First-principles data

GaAl5N6 in P31m, C substituting for N (site 2 of 3), 16.7% C
functional: PBE
lattice parameter a: 5.515 Å
c-axis lattice parameter: 5.083 Å
average nearest-neighbor distance at the 4-coordinate dopant site: 1.982 Å
change in cell volume per atom: 3.126 %

TiVO4 in Pc
functional: HSE06
total magnetic moment per atom: 0.17 μB per atom

zinc-blende GaAs in F-43m, Te substituting for As, 1 in 16
functional: LAK
remark: doubtful: it includes the strain energy of another functional's geometry
substitution energy: 1.39 eV

monoclinic LuYO₃ in #8
functional: MACE-MPA-0 (machine-learned potential)
Debye temperature from elastic constants: 377.4 K

triclinic ordered Sc₂Se₁.₅Te₁.₅ in #1
functional: HSE06
theoretical widest DOS gap near the Fermi level E_F: 1.497 eV
theoretical E_gap (HOMO-LUMO): 1.497 eV

trigonal GeC (germanium carbide) in #156, neutral vacant germanium site (site 4 of 5), calculated in a cell of 30 atoms
functional: r²SCAN
remark: doubtful: the moment doesn't fit the electron count, so bands are partly filled on this k-mesh
total spin magnetic moment of the cell: 3.702 Bohr magnetons
maximum site-projected spin moment: 0.540 Bohr magnetons

GeSb₂SeTe₃, neutral germanium antisite on the tellurium site (next to 3 Ge and 3 Sb) in a sheet, calculated in a cell of 28 atoms
functional: LDA
remark: doubtful
vacuum work function: 5.26 eV

delafossite LaCuO₂(112̄0), film thickness 5.7 Å
functional: PBEsol
electron affinity (EA): 1.57 eV

wurtzite cadmium telluride(101̄0), film thickness 7.9 Å
functional: SevenNet-0 (machine-learned potential)
surface formation energy: 0.15 J/m2

CaMg2, (10-10) film, about 11 Å thick, with Ba for the outermost Ca
functional: PBEsol
average nearest-neighbor distance: 3.213 Å
distance between the outermost atomic planes: 9.824 Å
separation between a replacement atom and the closest atom in the rest of the thin film: 3.584 Å

tetragonal SrAgSeF in #129
functional: PBE
theoretical widest DOS gap near the Fermi level E_F: 1.044 eV
theoretical E_gap (HOMO-LUMO): 1.044 eV

trigonal KNaPb₇ in #156
functional: PBEsol
remark: doubtful: it includes the strain energy of another functional's geometry
alloy formation enthalpy from the P3̄m1 parent compounds K₂Pb₇ and Na₂Pb₇: 1.869 meV per atom